First-principles data

Calculations on CrSb₃(PO₄)₆ [R3] with Boltzmann equation in r2SCAN+U (remark: without scattering by spins) yield a r2SCAN+U anisotropy ratio (max/min) of the lattice thermal conductivity at 300 K of 1.08, a lattice thermal conductivity along the least conductive direction at 300 K (r2SCAN+U) of 1.60 W/m·K and a Tr(κph)/3 at 300 K from the phonon Boltzmann equation at the r2SCAN+U level of 1.65 W/m·K.
Calculations on CaCoF₆ [R3̄] with Boltzmann equation in r2SCAN+U (remark: without scattering by spins) yield a r2SCAN+U anisotropy ratio (max/min) of the lattice thermal conductivity at 300 K of 1.44, a lattice thermal conductivity along the least conductive direction at 300 K (r2SCAN+U) of 1.54 W/m·K and a Tr(κph)/3 at 300 K from the phonon Boltzmann equation at the r2SCAN+U level of 1.76 W/m·K.